amorphous ternary oxide containing indium and gallium in a mole ratio of 1 to 2, Ga atom (bonded to 4 O; 3.92 Å from the defect) at an O vacancy (charge 0; the missing O was bonded to 3 Ga; nearest metals Ga at 1.6 Å, Ga at 1.7 Å, Ga at 2.3 Å, Ga at 2.9 Å and Ga at 3.1 Å) by r²SCAN (remark: not checked against measurements; a learned potential made the glass; with the core hole its sign may differ) => initial-state Ga 1s binding energy relative to the average for gallium in the defect-free film 0.08 eV, Ga 1s binding energy shift in the initial-state approximation, relative to the same atom without the defect -0.07 eV
reaction CH3CH2I* → CH2CH2I* + H* on Ru(0001) precovered with 1.3 COD per nm², 1.59 nm² cell, cod: 1,5-cyclooctadiene by optB88-vdW//rev-vdW-DF2 (remark: the same calculation in rev-vdW-DF2 missed its lab check on clean surfaces' barriers; the saddle is mainly another motion than the bond's breaking; a reactant or product has no intact minimum; further bonds break past the saddle) => activation barrier relative to the adsorbed reactant 0.10 eV
bare Ni(111) surface, ordered monolayer of the phosphonic acid C11H25O4P (R-PO(OH)2 → RPO3H* + ½ H2, R = 11-hydroxyundecyl) by optB88-vdW on rev-vdW-DF2 geometries (remark: this kind of calculation missed its lab check) => molecular areal density of lowest energy per molecule (candidates 3.21, 3.85 and 4.81) 4.81 molecules/nm²
fluorinated wurtzite ZnO(10-10), with 11.9 F per nm², Cl atom (bonded to 2 Zn of the surface) of reacted AlMe2Cl (split into C2H6Al (on F, O and Zn) and Cl (on Zn)), coverage 0.75 per nm² by HSE06 ΔSCF on r2SCAN+rVV10 geometries (remark: its lab check passed, but had no case like this; the surface is metastable, as it has a lower form; other products may be lower) => binding energy Eb of the chlorine 2p3/2 level with respect to the vacuum level of the surface without adsorbates (calibrated to one measured line) 205.53 eV